Calculated properties

- amorphous phase of WO₃, reaction W-O + NH3 → W-NH2 + H-O of one molecule with one W-O bond, at one 1.93 Å bond picked as typical, with the attacked W bonded to 6 O, and the leaving O to 2 W at an angle of 109° to the bond, at the transition state: r²SCAN+rVV10 (remark: a learned potential made the glass; its cells are open ones, with large voids; the attacked bond doesn't fully break) q_Bader(attacked W) 3.02 e, Bader effective charge of the departing O atom -1.17 e, Bader charge on the N atom of the molecule -1.23 e, QTAIM charge of the transferred H atom 0.65 e